Crystal	Symmetry	System	Functional	Remark	Result
HfN (hafnium mononitride)	Fm-3m, cubic	chlorine atoms randomly occupying nitrogen lattice sites, 2.9 per 100 lattice sites, or 6% of the N sites	DFT (PBEsol)	-	typical nearest-neighbor distance d(Cl–Cl) 4.88 Å; typical separation of Cl from its nearest N neighbour 3.13 Å; typical separation of Cl from its nearest Hf neighbour 2.48 Å; typical nearest-neighbor distance d(N–N) 3.14 Å; typical separation of N from its nearest Hf neighbour 2.24 Å; typical nearest-neighbor distance d(Hf–Hf) 3.05 Å
Ta2N (ditantalum nitride)	P-3m1, trigonal	chlorine atoms randomly occupying nitrogen lattice sites, 6.1 per 100 lattice sites, or 18% of the N sites	DFT (PBEsol)	many defects may have changed form on relaxing; not fully relaxed	typical nearest-neighbor distance d(Cl–Cl) 2.74 Å; typical separation of Cl from its nearest N neighbour 2.95 Å; typical separation of Cl from its nearest Ta neighbour 2.41 Å; typical nearest-neighbor distance d(N–N) 3.06 Å; typical separation of N from its nearest Ta neighbour 2.15 Å; typical nearest-neighbor distance d(Ta–Ta) 2.81 Å